Computed values

- CoCu2Al (Pmmm, orthorhombic): DFT-PBEsol Poisson's ratio (Hill average) 0.303, longitudinal speed of sound in a polycrystal 6.081 km/s, transverse speed of sound in a polycrystal 3.235 km/s, elastic Debye temperature 478.1 K
- Ti2Ag (I4/mmm): PET-OMAD-S (machine-learned potential) lowest optical phonon at the zone centre (negative if imaginary) 117.9 cm⁻¹
- CdSc2S4 (P-42m, tetragonal): DFT-HSE06 lowest optical phonon at the zone centre (negative if imaginary) 73.73 cm⁻¹
- CsNdS2 (R-3m, rhombohedral): DFT-HSE06 volume 31.2 Å³ per atom
- PtPd2Cd (P4/mmm, tetragonal): DFT (LDA) volume 15.1 Å³ per atom
- InSb, -1% [110] uniaxial strain: DFT-r2SCAN density 5.601 g/cm³, mean distance to the nearest neighbour 2.832 Å, shortest distance from In to its first shell of neighbours 2.832 Å, longest distance from In to its first shell of neighbours 2.838 Å, mean transverse strain 0.288 % [lab value: unstrained InSb (cubic, F-43m): density 5.74 g/cm³ (at the melting point)]
- AlGa2PSb2 (I-4m2, tetragonal): SevenNet-l3i5 (machine-learned potential) volume 26.5 Å³ per atom
- MgZnS2 (P3m1), +3% uniaxial strain along [1-100]: MS1 energy relative to the unstrained cell 5.258 meV/atom, uniaxial stress, positive in tension 2.506 GPa
- TiMoGe2Si2 (Amm2), -1% uniaxial strain along [001]: DFT-r2SCAN lattice constant a 4.629 Å, lattice constant b 4.657 Å, lattice constant c 8.050 Å, density 6.608 g/cm³, mean distance to the nearest neighbour 2.651 Å, shortest distance from Si to its first shell of neighbours 2.631 Å
- WMnIrRh (I-4m2): DFT-r2SCAN (remark: not the ground state) calculated band gap 0.00 eV
- ordered Cs0.75K0.25AgO (P1, triclinic): DFT-PBEsol elastic Debye temperature 128.7 K
- zinc-blende SiGe (F-43m), +1.2% biaxial strain in the (110) plane: MS2 energy relative to the unstrained cell 4.050 meV/atom, mean in-plane stress, positive in tension 2.381 GPa
- Hf3Nb5Ru4 (I4/mmm, tetragonal), +2% [001] uniaxial strain: DFT-PBEsol lowest optical phonon at the zone centre (negative if imaginary) 78.69 cm⁻¹
- WAl (P4/mmm, tetragonal), in the TiAl lattice: DFT-HSE06 calculated band gap 0.00 eV
- ordered SnS0.5Se0.25Te0.25 (C2/m, monoclinic): DFT-r2SCAN volume 27.0 Å³ per atom
- Cs2KMoBr4F2 (I4/mmm, tetragonal): DFT-HSE06 calculated band gap 2.94 eV